Computed values

| formula | symmetry | system | method | result |
|---|---|---|---|---|
| K4Ga3AlO8 | No. 29 | temperature: 300 | Boltzmann equation in PET-MAD, on a structure that the potential relaxed and DFT didn't | directionally averaged lattice contribution to the thermal conductivity at 300 K (MLFF + BTE) 1.27 W m-1 K-1; average lattice thermal conductivity without isotope scattering at 300 K from the Boltzmann transport equation with a machine-learned interatomic potential 1.27 W m-1 K-1; MLIP-predicted mean relative line width of the phonon modes at 300 K from the Peierls-Boltzmann equation 5.22 %; four-phonon scattering fraction for heat-carrying phonons at 300 K (BTE, MLIP) 15.6 %; κ-weighted median phonon MFP (MLIP, BTE, 300 K) 8.5 nm |
| Cu3ScSe3 | No. 148 | temperature: 300 | Boltzmann equation in PET-MAD, on a structure that the potential relaxed and DFT didn't | directionally averaged lattice contribution to the thermal conductivity at 300 K (MLFF + BTE) 1.29 W m-1 K-1; phonon thermal conductivity in the direction of highest conductivity at 300 K from Boltzmann transport calculations with an ML potential 1.58 W m-1 K-1; smallest principal value of the MLIP-based BTE lattice thermal conductivity tensor at 300 K 1.15 W m-1 K-1; highest-to-lowest directional ratio of lattice thermal conductivity κ_l at 300 K obtained by solving the BTE with a machine learning potential (MLP) 1.37; average lattice thermal conductivity without isotope scattering at 300 K from the Boltzmann transport equation with a machine-learned interatomic potential 1.30 W m-1 K-1; MLIP-predicted mean relative line width of the phonon modes at 300 K from the Peierls-Boltzmann equation 7.68 % |